DFT results

LuPd3 (Pm-3m) was studied in r²SCAN, where its net magnetization equals 0.0 μB/atom.
Within r2SCANh, C-type neodymium oxide (remark: 4f moments left out) is found to have a net magnetization of 0.0 μB/atom.
Sr2ZnMoO6 (I4/m) was studied in r²SCAN, where its net magnetization equals 0.0 μB/atom.
KNa2ErI6 (C2) was studied in r2SCAN+rVV10 (remark: 4f moments left out), where its net magnetization equals 0.0 μB/atom.
Within r²SCAN, Hf3PN (Cmcm) is found to have a net magnetization of 0.0 μB/atom.
Within r²SCAN, Ca3Al3N5 (P-1) is found to have a net magnetization of 0.0 μB/atom.
Within r²SCAN, Zr3GeSi (Cmmm) is found to have a net magnetization of 0.0 μB/atom.
TaW3 (Fm-3m) was studied in revTPSS, where its net magnetization equals 0.0 μB/atom.
L12 ThIn3 was studied in r²SCAN, where its net magnetization equals 0.0 μB/atom.
Sc3Co4P4 (Immm) was studied in r²SCAN, where its net magnetization equals 0.0 μB/atom.
Within r²SCAN, NiCuSb2 (P-3m1) is found to have a net magnetization of 0.0 μB/atom.
Within B3LYP, Mg2CdTeSe2 (Cmc21) is found to have a net magnetization of 0.0 μB/atom.
ErCoC (P42/mmc) was studied in GGA-PBEsol (remark: 4f moments left out; the magnetic order is undecided), where its net magnetization equals 0.1 μB/atom.
Within r²SCAN, Cu2SiSe2S (Cmc21) is found to have a net magnetization of 0.0 μB/atom.
Zn2SnSe4 (I-4) was studied in r²SCAN, where its net magnetization equals 0.0 μB/atom.
CaCrO4 (I41/amd) was studied in HSE, where its net magnetization equals 0.0 μB/atom.
Cu3AsS4 (I-42m) was studied in r²SCAN, where its net magnetization equals 0.0 μB/atom.
Sc6Fe2In (Immm) was studied in r²SCAN, where its net magnetization equals 0.1 μB/atom.
Within r²SCAN, ordered Mg0.2Zn0.8Se (Cmc21) is found to have a net magnetization of 0.0 μB/atom.
Within r2SCAN+rVV10, PSe2 (P21) is found to have a net magnetization of 0.0 μB/atom.
Sc4O (Cmce) was studied in r2SCAN+rVV10 (remark: the magnetic order is undecided), where its net magnetization equals 0.5 μB/atom.
Within HSE06+D3, Sb4SiS7 (P-3m1) is found to have a net magnetization of 0.0 μB/atom.
Tb7Cu3Te12 (P1) was studied in r2SCAN+rVV10 (remark: 4f moments left out), where its net magnetization equals 0.0 μB/atom.
Within r²SCAN, PmMg (Pm-3m) (remark: 4f moments left out) is found to have a net magnetization of 0.0 μB/atom.
LiMnTiO4 (P4322) was studied in r²SCAN, where its net magnetization equals 0.0 μB/atom.
Within HSE, Na5InO4 (Pmmn) is found to have a net magnetization of 0.0 μB/atom.
Within r2SCAN+rVV10, Zr2Ga3 (Fdd2) is found to have a net magnetization of 0.0 μB/atom.
Within r2SCAN+rVV10, In3SbTe3 (Cm) is found to have a net magnetization of 0.0 μB/atom.
Within r²SCAN, K4OBr2 (I4/mmm) is found to have a net magnetization of 0.0 μB/atom.
Tm4CuAg3Hg2 (Amm2) was studied in r²SCAN (remark: 4f moments left out), where its net magnetization equals 0.0 μB/atom.
Cs3Cu3P2 (R-3m) was studied in r²SCAN, where its net magnetization equals 0.0 μB/atom.
LaNiCuGe2 (P4/nmm) was studied in r²SCAN, where its net magnetization equals 0.0 μB/atom.